The reaction ZrCl4 → ZrCl3* + Cl* at a full inhibitor layer of butanethiol (bound by BuSH → C4H9S* + ½ H2; 5.6 per nm²) on bare TiN(100) (1.78 nm² cell, gas at 10 Pa) was studied in transition-state theory on optB88-vdW//r2SCAN+rVV10 (remark: not checked against measurements; from a constrained structure, not a true saddle; other bonds change too; the inhibitors move aside, over an unknown barrier; the reference layer relaxed to a lower form; the top is only an upper limit; the top may be a constrained point on the way into the layer; with estimated vibrations), where its decadic logarithm of the rate coefficient in s⁻¹ for reaction out of the adsorbed state at 250 °C equals -17.6. The reaction Ru(C5H5)(CO)2* + H2 → RuH(CO)2* + CpH on β-Si3N4(0001) with 6.0 OH and 6.0 NH per nm², carrying the product of O-H* + RuCpEt(CO)2 → O-Ru(C5H5)(CO)2* + C2H6 (simulation cell cross-section 1.50 nm²) was studied in optB88-vdW//r2SCAN+rVV10 (remark: not checked against measurements; a lower path may exist; the slab has a lower form), where its activation barrier from the adsorbed state equals 2.00 eV and its energy of the transition state with respect to the separated reactants equals 1.90 eV.